B1 C3 Lu3 (Cmcm, No. 63); r2SCAN meta-GGA; plasma energy: 2.1 eV; root mean square Fermi speed: 0.46 ×10⁶ m/s; states of both spins at Fermi level: 0.11 per eV per atom; electron phonon coupling lambda: 0.20; transport electron phonon coupling: 0.21; phonon energy below which half of the transport coupling lies: 41 meV
C3 Ta4 (R3m, No. 160); PBEsol with spin–orbit coupling; plasma energy: 2.0 eV; root mean square Fermi speed: 0.30 ×10⁶ m/s; coupling weighted logarithmic mean phonon energy: 24 meV; coupling weighted root mean square phonon energy: 43 meV; lambda times mean square phonon energy: 430 meV²; phonon energy below which half of lambda lies: 19 meV